| Formula | Case | Method | Remark | Result |
|---|---|---|---|---|
| Si(111), with one H on each top Si atom | etch step (*Si)GeH2F + HF(g) + H2O(g) → *SiH + GeH2F2(g) + H2O(g) (HF breaking the last Ge-Si back bond, with H2O as the proton's relay), 1.15 nm² cell | transition-state theory on HSE06-D3(BJ)//r2SCAN+rVV10 | r2SCAN+rVV10 missed its lab check on barriers | base-10 logarithm of the first-order rate constant in s⁻¹ for reaction of the adsorbed reactant at 25 °C -24.2; base-10 logarithm of the first-order rate constant in s⁻¹ for reaction of the adsorbed reactant at 250 °C -9.4; base-10 logarithm of the first-order rate constant in s⁻¹ for reaction of the adsorbed reactant at 600 °C -1.5 |
| otherwise H-covered Ge(110) | reaction SiH3* + H* → SiH2* + H2(g) (elimination from an adsorbed fragment; the group's H leaves with the other site's H) at two bonded surface atoms (Ge-SiH3 and Ge-H), 1.36 nm² cell | transition-state theory on RPBE//r2SCAN+rVV10 | not checked against measurements | log₁₀ of the first-order rate constant for barrier crossing at 300 °C, in s⁻¹ -4.0; log₁₀ of the first-order rate constant for barrier crossing at 400 °C, in s⁻¹ -1.5; log₁₀ of the first-order rate constant for barrier crossing at 500 °C, in s⁻¹ 0.4 |
| hydroxylated α-Al2O3(0001) surface (15.3 bridging OH nm⁻²) | reaction O-H* + Al(OiPr)3 → O-Al(OiPr)2* + iPrOH (first ligand exchange), 1.37 nm² cell | transition-state theory on HSE06-D3(BJ)//r2SCAN+rVV10 | r2SCAN+rVV10 missed its lab check on barriers; the products lie above the transition state | log₁₀ of the first-order rate constant for reaction from the adsorbed state, in s⁻¹, at 100 °C 8.8; log₁₀ of the first-order rate constant for reaction from the adsorbed state, in s⁻¹, at 200 °C 9.6; log₁₀ of the first-order rate constant for reaction from the adsorbed state, in s⁻¹, at 300 °C 10.2; log₁₀ of the first-order rate constant for reaction from the adsorbed state, in s⁻¹, at 400 °C 10.6 |
| clean bixbyite In2O3(111) | ligand transfer O* + NbCl5 → O-NbCl4* + Cl*, which hands Cl to a top In atom (originally bonded to 5 O), 1.78 nm² cell | transition-state theory on ωB97M-V//r2SCAN+rVV10 | not checked against measurements; a higher saddle may lie on the way | log10 of the first-order rate constant in s⁻¹ for reaction of the adsorbed reactant at 150 °C -0.3; log10 of the first-order rate constant in s⁻¹ for reaction of the adsorbed reactant at 250 °C 2.0; log10 of the first-order rate constant in s⁻¹ for reaction of the adsorbed reactant at 350 °C 3.6 |
| otherwise bare InP(001)(2×4) mixed-dimer surface | reaction CH3* + H* → CH4(g) (recombinative desorption) at the two atoms of one dimer (In-CH3 and P-H), 2.77 nm² cell | transition-state theory on RPBE//r2SCAN+rVV10 | r2SCAN+rVV10 missed its lab check on barriers | log₁₀ of the first-order rate constant for barrier crossing at 400 °C, in s⁻¹ 1.5; log₁₀ of the first-order rate constant for barrier crossing at 550 °C, in s⁻¹ 3.5; log₁₀ of the first-order rate constant for barrier crossing at 700 °C, in s⁻¹ 5.0 |
| β-Si3N4(0001) with surface densities of 6.0 NH2/nm² and 6.0 NH/nm² | etch step (*N)SiF3 + H2O(g) + H2O(g) → *NH + H2O(g) + SiF3(OH)(g) (H2O breaking the last Si-N back bond, with a second H2O as the proton's relay; once the site has reacted with 2 HF; the site also has a dative bond), 1.50 nm² cell | transition-state theory on ωB97M-V//r2SCAN+rVV10 | r2SCAN+rVV10 missed its lab check on barriers; a higher saddle may lie on the way; other bonds change too; the reference surface relaxed to a lower form | log10 of the first-order rate constant in s⁻¹ for reaction of the adsorbed reactant at 25 °C -7.5; log10 of the first-order rate constant in s⁻¹ for reaction of the adsorbed reactant at 250 °C 0.0; log10 of the first-order rate constant in s⁻¹ for reaction of the adsorbed reactant at 600 °C 3.9 |
| bare NiSi(010), in the setting Pnma, whose b is the shortest axis | etch step CCl4(g) → CCl2 (on 2 Ni) + 2 Cl (each on 1 Si), where the CCl2 is held only through its Cl, with no bond from its C to the surface (CCl4 breaking its C-Cl bond), 1.13 nm² cell | transition-state theory on r2SCAN+rVV10 | not checked against measurements; the surface is metastable, as it has a lower form | log10 of the first-order rate constant in s⁻¹ for reaction of the adsorbed reactant at 25 °C 10.8; log10 of the first-order rate constant in s⁻¹ for reaction of the adsorbed reactant at 250 °C 11.6; log10 of the first-order rate constant in s⁻¹ for reaction of the adsorbed reactant at 600 °C 12.1 |
| clean Si(001)-2×1 | reaction AsH3(g) → AsH2* + H* (dissociative adsorption; AsH2 goes to the Si atom and H to the Ge atom) at the two atoms of one dimer (bare Si and bare Ge), 2.36 nm² cell | transition-state theory on rev-vdW-DF2//r2SCAN+rVV10 | r2SCAN+rVV10 missed its lab check on barriers | log₁₀ of the first-order rate constant for reaction from the adsorbed state, in s⁻¹, at 800 °C 9.6; log₁₀ of the first-order rate constant for reaction from the adsorbed state, in s⁻¹, at 1000 °C 10.1 |
| α-cristobalite SiO2(101) slab bearing 4.9 NH2 groups per square nanometer of surface | reaction N-H* + Hf(NEtMe)4 → N-Hf(NEtMe)3* + HNEtMe (first ligand exchange), 1.63 nm² cell | transition-state theory on ωB97M-V//r2SCAN+rVV10 | r2SCAN+rVV10 missed its lab check on barriers; the surface is metastable, as it has a lower form | log₁₀ of the first-order rate constant for reaction from the adsorbed state, in s⁻¹, at 100 °C 4.6; log₁₀ of the first-order rate constant for reaction from the adsorbed state, in s⁻¹, at 200 °C 6.3; log₁₀ of the first-order rate constant for reaction from the adsorbed state, in s⁻¹, at 300 °C 7.3; log₁₀ of the first-order rate constant for reaction from the adsorbed state, in s⁻¹, at 400 °C 8.1 |
| clean monoclinic ZrO2(-111) surface | ligand transfer O* + NbF5 → O-NbF4* + F*, which hands F to a top Zr atom (originally bonded to 6 O), 1.33 nm² cell | transition-state theory on ωB97M-V//r2SCAN+rVV10 | not checked against measurements; a higher saddle may lie on the way | log10 of the first-order rate constant in s⁻¹ for reaction of the adsorbed reactant at 150 °C 7.0; log10 of the first-order rate constant in s⁻¹ for reaction of the adsorbed reactant at 250 °C 8.1; log10 of the first-order rate constant in s⁻¹ for reaction of the adsorbed reactant at 350 °C 8.8 |
| amorphous HfO2 with no terminating surface groups | reaction HfCl4 → HfCl3* + Cl* (dissociative adsorption), 1.19 nm² cell | transition-state theory on rev-vdW-DF2//r2SCAN+rVV10 | r2SCAN+rVV10 missed its lab check on barriers; a lower path may exist; one patch of a glass that a learned potential made | log10 of the first-order rate constant in s⁻¹ for barrier crossing from the adsorbed state at 100 °C 6.0; log10 of the first-order rate constant in s⁻¹ for barrier crossing from the adsorbed state at 200 °C 7.4; log10 of the first-order rate constant in s⁻¹ for barrier crossing from the adsorbed state at 300 °C 8.3; log10 of the first-order rate constant in s⁻¹ for barrier crossing from the adsorbed state at 400 °C 8.9 |
| Ru(0001) with 4.0 O/nm² on the terrace | etch step *RuO + *O → RuO2(g) (the Ru is an adatom, and takes O from the terrace), 1.01 nm² cell | transition-state theory on r2SCAN+rVV10 | not checked against measurements; the products lie above the transition state | log10 of the barrier-crossing rate constant in s⁻¹ at 25 °C 5.4; log10 of the barrier-crossing rate constant in s⁻¹ at 250 °C 8.7; log10 of the barrier-crossing rate constant in s⁻¹ at 600 °C 10.4 |
| H-passivated Si0.75Ge0.25(001) with a 2×1 reconstruction | reaction H* + H* → H2(g) (recombinative desorption) at neighbouring atoms of two dimers in one row (Si-H and Si-H), 2.41 nm² cell | transition-state theory on RPBE//r2SCAN+rVV10 | r2SCAN+rVV10 missed its lab check on barriers; one random arrangement of the alloy | log₁₀ of the first-order rate constant for barrier crossing at 400 °C, in s⁻¹ -1.6; log₁₀ of the first-order rate constant for barrier crossing at 600 °C, in s⁻¹ 2.1; log₁₀ of the first-order rate constant for barrier crossing at 800 °C, in s⁻¹ 4.3; log₁₀ of the first-order rate constant for barrier crossing at 1000 °C, in s⁻¹ 5.9 |
| N-adatom 2×2 surface of GaN(0001), covered with H | reaction CH3(g) + H* → CH4(g) (abstraction by a radical) at a surface N adatom, 1.05 nm² cell | transition-state theory on HSE06-D3(BJ)//r2SCAN+rVV10 | r2SCAN+rVV10 missed its lab check on barriers; a higher saddle may lie on the way; an electron probably moves on adsorption; the barrier may be largely the molecule's release from another site; the surface has already gained unpaired spins | log₁₀ of the first-order rate constant for reaction from the adsorbed state, in s⁻¹, at 700 °C 6.8; log₁₀ of the first-order rate constant for reaction from the adsorbed state, in s⁻¹, at 900 °C 8.0; log₁₀ of the first-order rate constant for reaction from the adsorbed state, in s⁻¹, at 1100 °C 8.8 |
| otherwise clean Si(001)-2×1, with one As atom as the first atom's partner in its dimer | reaction H* + H* → H2(g) (recombinative desorption) at neighbouring atoms of two dimers in one row (Si-H and Si-H), 2.36 nm² cell | transition-state theory on RPBE//r2SCAN+rVV10 | r2SCAN+rVV10 missed its lab check on barriers; a bare dimer is flat rather than buckled in some state | log₁₀ of the first-order rate constant for barrier crossing at 400 °C, in s⁻¹ -0.9; log₁₀ of the first-order rate constant for barrier crossing at 600 °C, in s⁻¹ 2.6; log₁₀ of the first-order rate constant for barrier crossing at 800 °C, in s⁻¹ 4.8; log₁₀ of the first-order rate constant for barrier crossing at 1000 °C, in s⁻¹ 6.3 |
| otherwise H-terminated AlN(0001) | reaction Mg(C5H5)2(g) + NH2* → NH(MgC5H5)* + C5H6(g) (exchange with a surface group; the two bonds swap partners) at a surface Al atom, H on three top atoms in four, a neighbouring Al bears H, 1.00 nm² cell | transition-state theory on rev-vdW-DF2//r2SCAN+rVV10 | not checked against measurements; the surface rearranged as it relaxed | log₁₀ of the first-order rate constant for crossing the barrier from an intermediate, in s⁻¹, at 1100 °C 7.5; log₁₀ of the first-order rate constant for crossing the barrier from an intermediate, in s⁻¹, at 1350 °C 8.4; log₁₀ of the first-order rate constant for crossing the barrier from an intermediate, in s⁻¹, at 1600 °C 9.1 |
| bare InAs(110) | reaction Bi (adatom) + As (top layer) → Bi (top layer) + As (adatom) (an adatom's exchange into the top layer), 1.57 nm² cell | transition-state theory on HSE06-D3(BJ)//r2SCAN+rVV10 | not checked against measurements; a lower path may exist | log₁₀ of the first-order rate constant for barrier crossing at 400 °C, in s⁻¹ 3.6; log₁₀ of the first-order rate constant for barrier crossing at 550 °C, in s⁻¹ 5.2; log₁₀ of the first-order rate constant for barrier crossing at 700 °C, in s⁻¹ 6.3 |
| F-terminated β-Ga2O3(010) (11.6 F/nm²) | ligand transfer F* + AlH(CH3)2 → H* + AlF(CH3)2, which hands H to a top Ga atom (originally bonded to 3 F and 2 O), 1.37 nm² cell | transition-state theory on rev-vdW-DF2//r2SCAN+rVV10 | r2SCAN+rVV10 missed its lab check on barriers; a lower path may exist; the products lie above the transition state; the surface is metastable, as it has a lower form | log10 of the first-order rate constant in s⁻¹ for reaction of the adsorbed reactant at 150 °C 7.7; log10 of the first-order rate constant in s⁻¹ for reaction of the adsorbed reactant at 250 °C 8.7; log10 of the first-order rate constant in s⁻¹ for reaction of the adsorbed reactant at 350 °C 9.3 |
| W(110) with 0.9 F per nm² on its terrace | etch step *W + *F → WF(g) (the W is an adatom, and takes F from the terrace), 1.13 nm² cell | transition-state theory on RPBE//r2SCAN+rVV10 | not checked against measurements; a higher saddle may lie on the way; the products lie above the transition state; the saddle may be that of another motion | log10 of the barrier-crossing rate constant in s⁻¹ at 25 °C 8.8; log10 of the barrier-crossing rate constant in s⁻¹ at 250 °C 10.5; log10 of the barrier-crossing rate constant in s⁻¹ at 600 °C 11.5 |
| clean Si(001)-(2×1) with one Ga substituted at the closest like top-layer site that is not bonded to the reaction site | reaction SiH4(g) → SiH3* + H* (dissociative adsorption) at the two atoms of one dimer (bare Si and bare Si), 2.36 nm² cell | transition-state theory on rev-vdW-DF2//r2SCAN+rVV10 | r2SCAN+rVV10 missed its lab check on barriers | log₁₀ of the first-order rate constant for reaction from the adsorbed state, in s⁻¹, at 800 °C 10.3; log₁₀ of the first-order rate constant for reaction from the adsorbed state, in s⁻¹, at 1000 °C 10.6 |
| OH-terminated amorphous InGaZnO4 (6.9 OH/nm²) | reaction O-H* + O-SiH2Cl* → (O)2SiH2* + HCl (later ligand exchange; following O-H* + SiH2Cl2 → O-SiH2Cl* + HCl; the grafted Si is bonded to one O of the surface), 1.16 nm² cell | transition-state theory on HSE06-D3(BJ)//r2SCAN+rVV10 | r2SCAN+rVV10 missed its lab check on barriers; may be largely strain; one patch of a glass that a learned potential made | log₁₀ of the first-order rate constant for barrier crossing at 100 °C, in s⁻¹ 2.3; log₁₀ of the first-order rate constant for barrier crossing at 200 °C, in s⁻¹ 4.2; log₁₀ of the first-order rate constant for barrier crossing at 300 °C, in s⁻¹ 5.3; log₁₀ of the first-order rate constant for barrier crossing at 400 °C, in s⁻¹ 6.2 |
| hydroxylated (111) surface of MgO with 13.1 bridging OH nm⁻² | reaction OH* + aniline → NHPh* + H2O (surface group's replacement), 0.91 nm² cell | transition-state theory on HSE06-D3(BJ)//r2SCAN+rVV10 | not checked against measurements; a lower path may exist; the product isn't quite the equation's | log₁₀ of the first-order rate constant for reaction from the adsorbed state, in s⁻¹, at 100 °C -23.2; log₁₀ of the first-order rate constant for reaction from the adsorbed state, in s⁻¹, at 200 °C -15.6; log₁₀ of the first-order rate constant for reaction from the adsorbed state, in s⁻¹, at 300 °C -10.7; log₁₀ of the first-order rate constant for reaction from the adsorbed state, in s⁻¹, at 400 °C -7.3 |
| otherwise clean Si0.25Ge0.75(001)-2×1, strained to the lattice of Si (−3.0%) | reaction H* + H* → H2(g) (recombinative desorption) at the two atoms of one dimer (Si-H and Si-H), 2.36 nm² cell | transition-state theory on rev-vdW-DF2//r2SCAN+rVV10 | r2SCAN+rVV10 missed its lab check on barriers; one random arrangement of the alloy | log₁₀ of the first-order rate constant for barrier crossing at 300 °C, in s⁻¹ -5.8; log₁₀ of the first-order rate constant for barrier crossing at 400 °C, in s⁻¹ -2.9; log₁₀ of the first-order rate constant for barrier crossing at 500 °C, in s⁻¹ -0.8 |
| 4H-SiC(000-1) with single-bilayer steps and hydrogen passivation everywhere but the reaction site | reaction SiH3* → SiH2* + H* (decomposition of an adsorbed fragment; the group's H moves to a surface Si atom that is two bonds from its site) at two neighbouring atoms of a step's edge (Si-SiH3 and bare Si), 2.62 nm² cell | transition-state theory on r2SCAN+rVV10 | this method missed its lab check on barriers | log₁₀ of the first-order rate constant for barrier crossing at 1100 °C, in s⁻¹ 11.2; log₁₀ of the first-order rate constant for barrier crossing at 1350 °C, in s⁻¹ 11.5; log₁₀ of the first-order rate constant for barrier crossing at 1600 °C, in s⁻¹ 11.7 |